{"compound": "aqueous HF + H₃O⁺ + Y(OH)₂(H₂O)-OY(OH)₂(H₂O) (Y₂O₃ cluster model), intermediate of Y-O bond cleavage", "system": "3 further explicit waters, etchant at 1 mol/L, its parts already together, a path on which the metal first binds the new group; at this point: with the bond whole and a new group other than water on the metal", "method": "B3LYP-D4/C-PCM", "internuclear distance of the scissile Y–O bond to the leaving group [Å]": 2.271, "interatomic distance between Y and F in the new bond [Å]": 2.122, "angle between the newly bound group and the leaving group at the reaction center [°]": 163}
{"compound": "YCl₂(H₂O)–OY(OH)₂(H₂O) in an aqueous environment", "system": "before any attack on the bond shown by the dash", "method": "B3LYP-D4/C-PCM", "internuclear distance of the scissile Y–O bond to the leaving group [Å]": 2.193}